With DFT (r2SCAN), we obtain for Na2MgGeSe4 in I-42m an average electron effective mass of 0.50 m₀.
With r2SCAN+rVV10, we obtain for FrNaTe in P4/nmm an average electron effective mass of 0.22 m₀.